Calculated properties

## Mg3PtGa3Ge2 (P-62m)
HSE results
remark: doubtful: it includes the strain energy of another functional's geometry
formation enthalpy: -0.41 eV/atom

## Hf$_{3}$S$_{5}$Te (R3)
HSE06+D3 results
volume per atom: 24.6 Å^3/atom

## Ta$_{8}$VCrC$_{8}$ (P4/m)
GGA-PBEsol results
calculated band-gap energy: 0.00 eV

## Ni$_{4}$AuAl$_{3}$ (P4/mmm), neutral Ni vacancy, 32-atom supercell, elemental reference states
MACE-MPA-0 (machine-learned potential) results
E$_{f}$: 0.93 eV